Calculated properties

α-In₂Se₃-type Ga₂Se₃ monolayer, at +1% biaxial strain, in a form with both metals fourfold, on the polar form's lattice by PBEsol (remark: not checked against measurements) => energy measured from that of the polar configuration 66.97 meV per 5-atom cell